With r2SCAN+rVV10, we obtain for the etch step (*O)2Si(OH)2 + H2O(g) → (*O)Si(OH)3 + *OH (H2O breaking the Si-O back bond, with a neighbouring group of the surface as the proton's relay; once the site has reacted with 1 H2O) on amorphous SiO2 with a free OH density of 1.4 nm⁻² (scission of the 1.63 Å bond at the Si with starting Si-O bonds of 1.61, 1.62, 1.63 and 1.63 Å, in-plane cell area 1.45 nm²) (remark: one patch of a glass that a learned potential made; one site of one small amorphous model; the surface is metastable, as it has a lower form) a new Si-O bond length in the product of 1.62 Å, a shorter of the two new O-H bond lengths in the product of 0.96 Å and a newly formed O-H bond distance in the relaxed product, longer of two of 0.97 Å.
With r2SCAN+rVV10, we obtain for the etch step (*GeH)(*Si)2SiH + H2O2(g) → (*GeH)(*Si)SiH(OH) + *Si(OH) (H2O2 breaking the Si-Si back bond) on H/Si0.5Ge0.5(100)-(2×1) at a coverage of one H on each dimer atom (silicon atom with starting bonds of 1.49 Å to hydrogen, 2.35 and 2.36 Å to silicon and 2.46 Å to germanium, losing the 2.36 Å bond, 1.22 nm² simulation cell) (remark: one random arrangement of the alloy) a shorter of the two new Si-O bond lengths in the product of 1.68 Å and a newly formed Si-O bond distance in the relaxed product, longer of two of 1.68 Å.